Calculated properties

DFT-PBEsol predicts that NbGa3 (I4/mmm) has an electronic DOS in a window of about ±0.2 eV centered on the Fermi energy of 0.157 states/eV per atom and an average Fermi velocity of 3.515 10⁵ m/s.

DFT (r2SCAN) predicts that rhombohedral cobalt nickel silicide (CoNi4Si10) (R-3m, #166) (remark: doubtful: it includes the strain energy of another functional's geometry) has a formation enthalpy of -0.38 eV/atom.

AM05 predicts that rhombohedral nickel oxide (NiO) (R-3m, #166) (+3% biaxial strain in the (0001) plane, other dimensions held) has a maximum atom-resolved spin moment of 1.294 Bohr magnetons. In the lab, unstrained NiO (rhombohedral, R-3m) shows an ordered moment of 2 μB (for Ni, neutron diffraction).

DFT-PBEsol predicts that cubic PbCaZrSnO6 (F-43m, #216) has a formation enthalpy of -2.38 eV/atom.